InGaAs2 (Cm, monoclinic)
functional: DFT-LDA
remark: doubtful: it includes the strain energy of another functional's geometry
energy relative to the Cm order with 61% unlike pairs: 10.71 meV/atom